Calculations on an O atom (bonded to 3 In; 3.46 Å from the defect) at interstitial H (charge +1; as a hydroxyl; nearest metals Zn at 2.2 Å, Zn at 2.4 Å, In at 2.5 Å, Ga at 2.7 Å and Ga at 2.8 Å) in amorphous InGaZnO4 with LAK on r2SCAN geometries (remark: such values missed their lab check; a learned potential made the glass) yield a ¹⁷O NMR quadrupolar coupling parameter C_Q of 5.06 MHz.